First-principles data

[r²SCAN] zincochromite (zinc chromite), species: O2: reaction energy for O2 evolution = 7.54 eV per molecule, mass of O2 liberated in step 1 per unit mass of starting material = 6.9 %
[r²SCAN] pyrochlore yttrium iridate, species: O2: reaction energy for O2 evolution = 2.99 eV per molecule, mass of O2 liberated in step 1 per unit mass of starting material = 9.5 %
[r²SCAN] HgCd3O4 [#31] (remark: the crystal is unstable): reaction energy for O2 evolution = 0.00 eV per molecule
[r²SCAN] HgAs2O6 [#162]: reaction energy for O2 evolution = 2.39 eV per molecule, mass of O2 liberated in step 1 per unit mass of starting material = 5.4 %
[r2SCAN+U] V2Si4O11 [P-1] (remark: the crystal is unstable): reaction energy for O2 evolution = 4.51 eV per molecule
[r²SCAN] Ca2NiIrO6 [#14]: reaction energy for O2 evolution = 1.70 eV per molecule, mass of O2 liberated in step 1 per unit mass of starting material = 1.9 %
[r²SCAN] Ca2CoIrO6 [#14] (remark: the crystal is unstable): reaction energy for O2 evolution = -1.15 eV per molecule
[r²SCAN] Ca2RhIrO6 [#12] (remark: the crystal is unstable): reaction energy for O2 evolution = 2.04 eV per molecule
[r²SCAN] Cu2Mn3O8 [#12] (remark: the crystal is unstable): reaction energy for O2 evolution = 1.90 eV per molecule
[r2SCAN+U] pre-perovskite lead titanium oxide [#87] (remark: the crystal is unstable): reaction energy for O2 evolution = 5.53 eV per molecule
[r2SCAN+U] Ba7U7O24 [#1] (remark: the crystal is unstable): reaction energy for O2 evolution = 7.67 eV per molecule
[HSE06] BaGa2As2O7 [#155]: reaction energy for O2 evolution = 4.50 eV per molecule, mass of O2 liberated in step 1 per unit mass of starting material = 6.4 %